WFe4Zn (F-43m), neutral Zn vacancy, 24-atom cell | GGA-PBEsol | density of electronic states g(E) within roughly 0.4 eV on either side of the Fermi level: 0.968 states/eV per atom | spin polarization around the Fermi energy: -11.21 % | total magnetic moment per cell: 21.46 Bohr magnetons | largest on-site spin moment: 1.626 Bohr magnetons